Computed values

* amorphous In-Ga-Zn-O (In:Ga:Zn = 3:2:1), O atom (bonded to 1 In and 2 Ga; 2.64 Å from the defect) at an O vacancy with one H 2.4 Å away (charge -1; as H on metal; the missing O was bonded to 1 In, 1 Ga and 2 Zn; the metals nearest to the vacant site are In at 1.7 Å, In at 1.9 Å, Ga at 2.5 Å, In at 2.5 Å and In at 3.4 Å): LAK on r2SCAN geometries (remark: such values missed their lab check; a learned potential made the glass; it may ionize in a larger cell; metals trap two of the electrons, and in HSE06 such forms are almost never as stable as charge +1) quadrupole coupling C_Q of ¹⁷O -5.73 MHz
* amorphous Ga-Zn mixed oxide with a molar Ga-to-Zn ratio of 1:2, O atom (bonded to 2 Ga and 2 Zn; 2.79 Å from the defect) at an O vacancy holding one H (charge -1; as H on metal; the missing O was bonded to 2 Ga and 1 Zn; nearest metals Zn at 1.8 Å, Ga at 1.9 Å, Ga at 2.1 Å, Zn at 2.7 Å and Ga at 3.4 Å): r2SCAN meta-GGA (remark: such values missed their lab check; a learned potential made the glass; metals trap two of the electrons, and in HSE06 such forms are almost never as stable as charge +1) quadrupole coupling C_Q of ¹⁷O 2.33 MHz, field-gradient asymmetry η 0.42